First-principles data

Q: What does r2SCAN on HSE06 geometries give for gallium replacing aluminum next to calcium replacing aluminum (Ga_{Al}–Ca_{Al}) in corundum (Al2O3) (charge 0, spin 1/2, about C1 symmetry)?
A: The total spin population on the Al atoms is -0.01 electrons, the total spin population on the Ca atoms is 0.01 electrons, the total spin population on the Ga atoms is -0.01 electrons and the total spin population on the O atoms is 1.01 electrons.